{"formula": "Nb_S in free-standing monolayer 2H-MoS2", "xc": "r2SCAN+rVV10", "remark": "not checked against measurements", "formation energy when neutral (from bcc Nb and α-S) [eV]": 4.17}
{"formula": "Nb_W in free-standing monolayer 2H-WSe2", "xc": "r2SCAN+rVV10", "remark": "depends on the cell's size; a carrier spreads over the cell; a lower bound, as the guest's own compounds aren't counted; not checked against measurements", "formation energy when neutral (W-rich, with Nb from bcc Nb) [eV]": -0.96, "formation energy when neutral (Se-rich, with Nb from bcc Nb) [eV]": -2.59}